Simulation summary

Within PET-OMat-S (machine-learned potential), SiNbTa2O8 in P-4m2, #115 is found to have a lowest zone-centre optic mode frequency (negative when imaginary) of -199.3 cm^-1.

ordered Si0.5Ge0.5 in Pmma, #51 was studied in LDA, where its lowest zone-centre optic mode frequency (negative when imaginary) equals 100.5 cm^-1.